Formula  Case  Theory  Result
product complex of the gas-phase ligand exchange Sn(N(CH3)2)4 + BH3 → SnH(N(CH3)2)3 + BH2N(CH3)2  spin multiplicity 1  ωB97X-D3(BJ)  ΔS(298 K, 1 bar) relative to separated reactants -181.1 J/(mol K); N···B separation in the additional bonding contact between the reactants 1.61 Å; order of the additional nitrogen-boron bond between the two reacting species from Mayer analysis 0.75; Hirshfeld group charge Q of the atoms originating from the first reactant 0.27 e
the product complex of the gas-phase ligand exchange Rh(C2H4)2(acac) + SiH3N(CH3)2 → Rh(N(CH3)2)(C2H4)2 + SiH3OC(CH3)(CHC(CH3)(O))  singlet; acac: acetylacetonate  ωB97X-D3(BJ)  ΔS(298 K, 1 bar) relative to separated reactants -205.9 J/(mol K); Rh···Si separation in the additional bonding contact between the reactants 2.68 Å; order of the additional rhodium-silicon bond between the two reacting species from Mayer analysis 0.24; Rh···H separation in the additional bonding contact between the reactants 1.68 Å; order of the additional rhodium-hydrogen bond between the two reacting species from Mayer analysis 0.48; Hirshfeld group charge Q of the atoms originating from the first reactant 0.16 e
the reactant complex of the gas-phase protolysis WOF4 + CH3CH(CH3)OH → WO(CH3CH(CH3)O)F3 + HF  singlet  ωB97X-D3(BJ)  ΔS(298 K, 1 bar) relative to separated reactants -159.7 J/(mol K); Hirshfeld group charge Q of the atoms originating from the first reactant -0.23 e
reactant complex of the gas-phase ligand exchange Al(CH3)2Cl + Si(CH3)3(N(CH3)2) → Al(N(CH3)2)(CH3)2 + SiCl(CH3)3  spin multiplicity 1  ωB97X-D3(BJ)  ΔS(298 K, 1 bar) relative to separated reactants -217.4 J/(mol K); Hirshfeld group charge Q of the atoms originating from the first reactant -0.32 e